First-principles data

Within r2SCAN ΔSCF on r2SCAN+rVV10 geometries, a surface Mg atom (bonded to 5 O, and to F of the adsorbate; level with the adsorbate-free surface's top heavy atom; one of 2 alike) beside intact adsorbed CF2 on pristine MgO (100) facet (coverage 0.71 per nm²) (remark: its lab check passed, but had no case like this; at best metastable, as a reacted form is lower) is found to have a ΔE_B(Mg 2p3/2) relative to the substrate line of 1.06 eV, an initial-state component of the Mg 2p3/2 binding energy shift with respect to the substrate line of 0.74 eV and a final-state component of the Mg 2p3/2 CLS (referenced to the substrate line) of 0.32 eV.